First-principles data

At the GGA-PBEsol level, BaTiAs2O8 [P-3m1] shows a single-crystal elastic constant C13 of 25.02 GPa, a single-crystal elastic constant C33 of 79.75 GPa, a single-crystal elastic constant C44 of 39.75 GPa, a ν (Hill average) of 0.264, a longitudinal sound velocity vl (polycrystalline) of 5.303 km s⁻¹ and a S-wave velocity of the polycrystalline material of 3.001 km s⁻¹.
At the GGA-PBEsol level, Hf4CN3 [Cmmm, No. 65] shows a N(E) within ~0.2 eV of EF of 0.251 states/eV per atom, a polycrystalline shear modulus in the Voigt-Reuss-Hill approximation of 183.8 GPa, a Hill-averaged Young's modulus of 452.6 GPa, a ν (Hill average) of 0.231, a longitudinal sound velocity vl (polycrystalline) of 6.184 km s⁻¹ and a S-wave velocity of the polycrystalline material of 3.657 km s⁻¹.
At the SOGGA level, In4NP3 [Cm, No. 8] shows a formation energy of -0.04 eV atom⁻¹.
At the SG4 level, SrBiAsO6 [P312] shows a ⟨ε∞⟩ of 4.168, a long-wavelength refractive index n∞ averaged over polarisation directions of 2.042 and a birefringence Δn (ne − no) of -0.368.
At the HSE level, CaAg [Cmcm, No. 63] shows a calculated Eg of 0.00 eV.
According to GGA-PBEsol, TiTa2Mn3 [P4/mmm, No. 123] has a volume per atom of 13.5 Å³/atom.
At the r²SCAN level, HfMnFe6Al4 [C2/m, No. 12] (remark: doubtful: it relaxed to a cell whose proportions differ from the given one's by over 8%) shows a ν (Hill average) of 0.269, a longitudinal sound velocity vl (polycrystalline) of 5.299 km s⁻¹, a S-wave velocity of the polycrystalline material of 2.981 km s⁻¹ and a Debye temperature from elastic constants of 417.4 K.
At the GGA-PBEsol level, ordered Sn0.5Ge0.2Si0.3 [R3m, No. 160] (under 2 GPa pressure) shows a lowest ω_opt(Γ) (< 0 if imaginary) of 25.07 cm^-1.
According to r2SCAN+rVV10, VNiIrPt [Pmmm, No. 47] has a volume per atom of 13.1 Å³/atom.
According to HSE, Sn4Te5 [I4/m, No. 87] has a formation energy of -0.19 eV atom⁻¹.
According to HSE, BaZnIn2Ge [Imm2, No. 44] has a N(E) within ~0.2 eV of EF of 0.203 states/eV per atom.
At the GGA-PBEsol level, PbClBr [P4/nmm, No. 129] (remark: without LO-TO splitting) shows a highest Γ-point phonon frequency of 171 cm^-1.